We ran PET-MAD-S 1.6 (machine-learned potential) on tetragonal intermetallic YPtZnAl$_{2}$ in I4mm and found that its bulk modulus is 97 GPa.

We ran HSE06 hybrid DFT on a neutral Ti-on-Mo antisite (Ti$_{Mo}$) in tetragonal intermetallic Ti$_{2}$MoBi in P4/mmm (32-atom supercell, elemental reference states) (remark: doubtful: it includes the strain energy of another functional's geometry) and found that its formation energy is 0.00 eV.

We ran SevenNet-0 (machine-learned potential) on CdSnO3 in R3c and found that its elastic constant C44 is 64.10 GPa, its Poisson's ratio (Hill average) is 0.314, its longitudinal speed of sound in a polycrystal is 5.708 km/s, its transverse speed of sound in a polycrystal is 2.973 km/s and its elastic Debye temperature is 420.9 K. Experiment gives CdSnO3 (perovskite structure, Pnma) a longitudinal speed of sound of 6.33 km/s (polycrystal) and a transverse speed of sound of 3.38 km/s (polycrystal).

When the (100) surface plane of tetragonal intermetallic Ti$_{2}$TaNi$_{2}$Al$_{5}$ in P4/mbm (film thickness 17.2 Å) is calculated with DFT-LDA (remark: doubtful: it includes the strain energy of another functional's geometry), the surface energy is 1.96 J/m2.